Q: What does r2SCAN give for a Zn atom (bonded to 4 O; 3.56 Å from the defect) at an O vacancy (charge +2; the missing O was bonded to 1 In, 1 Ga and 2 Zn; nearest metals Zn at 1.7 Å, In at 2.3 Å, Ga at 2.5 Å, Zn at 3.1 Å and Zn at 3.3 Å) in amorphous In-Ga-Zn oxide (In:Ga:Zn = 1:1:2) (remark: not checked against measurements; a learned potential made the glass; includes a lasting rearrangement of the glass; without the cell's charged background, about 0.2 eV higher per unit of positive charge; with the core hole its sign may differ)?
A: The initial-state Zn 1s binding-energy shift (relative to its element's mean in the defect-free film) is -0.24 eV and the initial-state Zn 1s binding-energy shift (relative to the same atom without the defect) is 0.29 eV.

Q: What does r2SCAN give for a Zn atom (bonded to 4 O; 2.13 Å from the defect) at an O vacancy holding one H (charge -1; as H on metal; the missing O was bonded to 2 In and 1 Zn; nearest metals In at 1.9 Å, Zn at 2.1 Å, In at 2.2 Å, In at 3.2 Å and Zn at 3.6 Å) in In-Zn-O in the amorphous phase (In:Zn at. ratio 1:1) (remark: not checked against measurements; a learned potential made the glass; the structure isn't a minimum in HSE06; it may ionize in a larger cell; metals trap two of the electrons, and in HSE06 such forms are almost never as stable as charge +1; without the cell's charged background, about 0.2 eV higher per unit of positive charge; with the core hole its sign may differ)?
A: The initial-state Zn 1s binding-energy shift (relative to its element's mean in the defect-free film) is -0.15 eV and the initial-state Zn 1s binding-energy shift (relative to the same atom without the defect) is 0.03 eV.